{"compound": "bare RuAl(110)", "system": "surface Al atom (bonded to 6 Ru and 3 Al, and to F of the adsorbate; level with the adsorbate-free surface's top heavy atom) beside reacted CF2 (split into CF (on Ru) and F (on Al)), coverage 1.00 per nm²", "method": "PBEsol ΔSCF on r2SCAN+rVV10 geometries", "remark": "its lab check passed, but had no case like this; its calibration, in a metal, may not carry over; other products may be lower", "Al 2p3/2 core-level binding energy (CLBE, Fermi-level reference, aligned to one measured peak) [eV]": 72.71}
{"compound": "hydroxylated α-Al₂O₃(0001) surface with 5.1 terminal and 5.1 bridging OH groups per nm²", "system": "surface Al atom (bonded to 6 O; 3.3 Å below the surface's top heavy atom; one of 14 alike)", "method": "PBEsol ΔSCF on r2SCAN+rVV10 geometries", "remark": "its calibration, in a metal, may not carry over", "Al 2p3/2 core ionization energy (vacuum-level reference, calibrated using one measured peak) [eV]": 79.22}